Simulation summary

When Na2O [Fm-3m] is calculated with PET-OMAD-S (machine-learned potential), the Voigt–Reuss–Hill shear modulus is 29.85 GPa, the Hill-averaged Young's modulus is 74.45 GPa, the elastic constant C<sub>11</sub> is 105.7 GPa, the elastic constant C<sub>12</sub> is 20.82 GPa, the elastic constant C<sub>44</sub> is 23.51 GPa and the ν<sub>VRH</sub> is 0.247. We ran PET-MAD-S 1.6 (machine-learned potential) on Ag<sub>2</sub>CuPSe<sub>4</sub> [I-4] and found that its Voigt–Reuss–Hill shear modulus is 13.07 GPa, its Hill-averaged Young's modulus is 36.36 GPa, its elastic constant C<sub>11</sub> is 72.42 GPa, its elastic constant C<sub>12</sub> is 53.73 GPa, its elastic constant C<sub>13</sub> is 48.34 GPa and its elastic constant C<sub>33</sub> is 59.08 GPa. We ran PET-OMAD-S (machine-learned potential) on ordered In<sub>0.75</sub>Ga<sub>0.25</sub>Sb [P-4m2] and found that its Voigt–Reuss–Hill shear modulus is 20.29 GPa, its Hill-averaged Young's modulus is 52.39 GPa, its elastic constant C<sub>11</sub> is 71.93 GPa, its elastic constant C<sub>12</sub> is 17.07 GPa, its elastic constant C<sub>13</sub> is 34.62 GPa and its elastic constant C<sub>33</sub> is 59.68 GPa. When KNa<sub>2</sub>AuSe<sub>2</sub> [Pnnm] is calculated with DFT (r2SCAN), the Voigt–Reuss–Hill shear modulus is 10.54 GPa, the Hill-averaged Young's modulus is 27.24 GPa, the ν<sub>VRH</sub> is 0.292, the v<sub>L</sub> (polycrystal) is 2.815 km s⁻¹ and the transverse elastic wave velocity in the polycrystal is 1.524 km s⁻¹. We ran PET-OMAD-S (machine-learned potential) on HfAgInSn [Pmmm] and found that its Voigt–Reuss–Hill shear modulus is 35.55 GPa, its Hill-averaged Young's modulus is 94.62 GPa, its ν<sub>VRH</sub> is 0.331, its v<sub>L</sub> (polycrystal) is 3.626 km s⁻¹, its transverse elastic wave velocity in the polycrystal is 1.824 km s⁻¹ and its Debye characteristic temperature from elastic data is 223.6 K. When Ti<sub>2</sub>N<sub>2</sub>O [I4/mmm] is calculated with DFT (r2SCAN), the Voigt–Reuss–Hill shear modulus is 46.53 GPa, the Hill-averaged Young's modulus is 128.6 GPa, the elastic constant C<sub>11</sub> is 223.2 GPa, the elastic constant C<sub>12</sub> is 188.9 GPa and the elastic constant C<sub>13</sub> is 136.9 GPa. We ran PET-OMAD-S (machine-learned potential) on Sb4S5Te [C2/m] and found that its Voigt–Reuss–Hill shear modulus is 12.40 GPa, its Hill-averaged Young's modulus is 31.25 GPa, its ν<sub>VRH</sub> is 0.260, its v<sub>L</sub> (polycrystal) is 3.132 km s⁻¹, its transverse elastic wave velocity in the polycrystal is 1.783 km s⁻¹ and its Debye characteristic temperature from elastic data is 184.0 K. When KZrF<sub>5</sub> [Immm] is calculated with SG4, the Voigt–Reuss–Hill shear modulus is 12.11 GPa, the Hill-averaged Young's modulus is 31.53 GPa, the ν<sub>VRH</sub> is 0.302, the v<sub>L</sub> (polycrystal) is 4.066 km s⁻¹ and the transverse elastic wave velocity in the polycrystal is 2.165 km s⁻¹. We ran PET-OMAD-S (machine-learned potential) on HgSbP [P3m1] and found that its Voigt–Reuss–Hill shear modulus is 14.32 GPa, its Hill-averaged Young's modulus is 38.68 GPa, its elastic constant C<sub>11</sub> is 76.19 GPa, its elastic constant C<sub>12</sub> is 33.24 GPa, its elastic constant C<sub>13</sub> is 35.49 GPa and its elastic constant C<sub>33</sub> is 43.85 GPa. We ran PET-OMAD-S (machine-learned potential) on Ga<sub>3</sub>AlP<sub>3</sub>N [Amm2] and found that its Voigt–Reuss–Hill shear modulus is 51.27 GPa, its Hill-averaged Young's modulus is 130.2 GPa, its ν<sub>VRH</sub> is 0.269, its Vickers hardness predicted by an empirical model is 7.742 GPa, its v<sub>L</sub> (polycrystal) is 6.315 km s⁻¹ and its transverse elastic wave velocity in the polycrystal is 3.549 km s⁻¹. When Cu<sub>3</sub>AgIn<sub>2</sub> [P1] is calculated with PET-OMat-S (machine-learned potential) (remark: doubtful), the Voigt–Reuss–Hill shear modulus is 35.16 GPa, the Hill-averaged Young's modulus is 93.94 GPa, the ω<sub>max</sub>(Γ) of the simulation cell is 280.4 1/cm, the ν<sub>VRH</sub> is 0.336, the v<sub>L</sub> (polycrystal) is 4.008 km s⁻¹ and the transverse elastic wave velocity in the polycrystal is 1.992 km s⁻¹. We ran DFT (PBEsol) on KLiS [P-6m2] and found that its Voigt–Reuss–Hill shear modulus is 18.93 GPa, its Hill-averaged Young's modulus is 46.62 GPa, its elastic constant C<sub>11</sub> is 68.07 GPa, its elastic constant C<sub>12</sub> is 21.75 GPa and its elastic constant C<sub>13</sub> is 9.26 GPa. We ran DFT (PBEsol) on SrGaSb [P3m1] and found that its Voigt–Reuss–Hill shear modulus is 20.23 GPa, its Hill-averaged Young's modulus is 52.06 GPa, its elastic constant C<sub>11</sub> is 75.55 GPa, its elastic constant C<sub>12</sub> is 27.01 GPa and its elastic constant C<sub>13</sub> is 30.48 GPa. We ran PET-OMat-S (machine-learned potential) on SnSi11 [P-4m2] and found that its Voigt–Reuss–Hill shear modulus is 53.58 GPa, its Hill-averaged Young's modulus is 131.6 GPa, its elastic constant C<sub>11</sub> is 160.8 GPa, its elastic constant C<sub>12</sub> is 28.34 GPa, its elastic constant C<sub>13</sub> is 52.34 GPa and its elastic constant C<sub>33</sub> is 137.2 GPa. When KLi<sub>2</sub>As [R3m] is calculated with PET-OMat-S (machine-learned potential), the Voigt–Reuss–Hill shear modulus is 11.35 GPa, the Hill-averaged Young's modulus is 28.47 GPa, the elastic constant C<sub>11</sub> is 65.92 GPa, the elastic constant C<sub>12</sub> is 8.83 GPa, the elastic constant C<sub>13</sub> is -0.88 GPa and the elastic constant C<sub>33</sub> is 37.45 GPa. We ran MACE-MPA-0 (machine-learned potential) on BaSrYAsO<sub>6</sub> [F-43m] and found that its Voigt–Reuss–Hill shear modulus is 66.89 GPa, its Hill-averaged Young's modulus is 172.0 GPa, its elastic constant C<sub>11</sub> is 252.5 GPa, its elastic constant C<sub>12</sub> is 74.24 GPa, its elastic constant C<sub>44</sub> is 55.12 GPa and its ν<sub>VRH</sub> is 0.286.